PBEsol (partly with r2SCAN force constants) + T-matrix and Boltzmann transport gives the Al_Sn defect in rutile SnO2 (space group P42/mnm, #136) (charge state q = 0, spin S = 1/2, defect density 1×10²⁰ cm⁻³, relaxation time approximation at 300 K) (remark: the same calculation in r2SCAN missed its lab check; leaves out scattering by the defect's spin or reorientation; sensitive to a small gap between the defect's levels) a vibrational frequency below which modes carry 50% of the phonon heat flux of 2.5 THz and a phonon MFP Λ at κ_cum/κL = 50% of 61 nm.
PBEsol (partly with r2SCAN force constants) + T-matrix and Boltzmann transport predicts that the Cr_Ge defect in zincblende GeSi (ordered structure, charge state -1, 3 unpaired electrons, phonon-carrier scattering neglected, defect concentration 1×10²⁰ cm⁻³, T = 300 K, RTA) (remark: the same calculation in r2SCAN missed its lab check on dopants that give free carriers; leaves out scattering by the defect's spin or reorientation; rough, as its electronic state depends on the k-points; the real, disordered material conducts heat much less well) has a vibrational frequency below which modes carry 50% of the phonon heat flux of 3.0 THz and a phonon MFP Λ at κ_cum/κL = 50% of 69 nm.
HSE06 (partly with r2SCAN force constants) + T-matrix and Boltzmann transport predicts that the Ag_Ga defect in GaInZnO4 (space group R3m, #160) (BTE-RTA at 300 K, ordered configuration, neutral defect density 1 × 10^20 cm^-3) (remark: the same calculation in r2SCAN missed its lab check; the real, disordered material conducts heat much less well) has a vibrational frequency below which modes carry 50% of the phonon heat flux of 1.4 THz and a phonon MFP Λ at κ_cum/κL = 50% of 240 nm.
PBEsol (partly with r2SCAN force constants) + T-matrix and Boltzmann transport predicts that the P_i defect in monoclinic HfO2 (defects of charge +3 at 1×10²⁰ cm⁻³, 300 K, single-mode relaxation time approximation, no scattering by free electrons or holes) (remark: the same calculation in r2SCAN missed its lab check on dopants that give free carriers; the defect's scattering is probably a little low; the host's anharmonic force constants fit less well than usual) has a vibrational frequency below which modes carry 50% of the phonon heat flux of 1.9 THz and a phonon MFP Λ at κ_cum/κL = 50% of 44 nm.
r2SCAN + T-matrix and Boltzmann transport gives the Co_i defect in AlN (defects of charge -1 at 1×10²⁰ cm⁻³, 300 K, single-mode relaxation time approximation, no scattering by free electrons or holes) (remark: this method missed its lab check on dopants that give free carriers; the defect's scattering is probably a little low) a vibrational frequency below which modes carry 50% of the phonon heat flux of 2.9 THz and a phonon MFP Λ at κ_cum/κL = 50% of 500 nm.
r2SCAN + T-matrix and Boltzmann transport gives a vacancy on Te's site in ZnTe (space group F-43m) (charge +2, no free-carrier scattering, 1e20 defects/cm³, 300 K, relaxation-time approximation) (remark: this method missed its lab check on dopants that give free carriers; the defect's scattering is probably a little low; a lower structure may have been missed; this charge state may not be the stable one) a vibrational frequency below which modes carry 50% of the phonon heat flux of 0.86 THz and a phonon MFP Λ at κ_cum/κL = 50% of 140 nm.
r2SCAN + T-matrix and Boltzmann transport gives Mn on Ga's site in β-Ga2O3 (space group C2/m) (octahedral Ga site, neutral, 4 unpaired electrons, 1e20 defects/cm³, 300 K, relaxation-time approximation) (remark: this method missed its lab check; leaves out scattering by the defect's spin or reorientation) a vibrational frequency below which modes carry 50% of the phonon heat flux of 2.2 THz and a phonon MFP Λ at κ_cum/κL = 50% of 78 nm.
PBEsol (partly with r2SCAN force constants) + T-matrix and Boltzmann transport gives the Zr_Al defect in AlSb (defects of charge +1 at 1×10²⁰ cm⁻³, 300 K, single-mode relaxation time approximation, no scattering by free electrons or holes) (remark: the same calculation in r2SCAN missed its lab check on dopants that give free carriers; the defect's scattering is probably a little low) a vibrational frequency below which modes carry 50% of the phonon heat flux of 1.1 THz and a phonon MFP Λ at κ_cum/κL = 50% of 170 nm.